Computed values

When Ga<sub>2</sub>I<sub>3</sub>Na in I4/mmm, no. 139 is calculated with HSE06, the computed minimum direct energy gap is 2.21 eV, the computed band gap including spin-orbit coupling is 2.14 eV and the computed minimum direct band gap with spin-orbit coupling is 2.16 eV.
We ran HSE06 on EuO<sub>6</sub>Pb<sub>2</sub>Sb in R-3, no. 148 and found that its computed minimum direct energy gap is 2.61 eV.
We ran HSE06 on Pb<sub>3</sub>S<sub>4</sub>Sb<sub>2</sub>Te<sub>2</sub> in R-3m, no. 166 and found that its computed minimum direct energy gap is 0.61 eV, its computed band gap including spin-orbit coupling is 0.23 eV and its computed minimum direct band gap with spin-orbit coupling is 0.23 eV.
When Fr2MnF4 in I4/mmm is calculated with HSE06, the computed minimum direct energy gap is 4.63 eV and the computed band gap including spin-orbit coupling is 4.56 eV.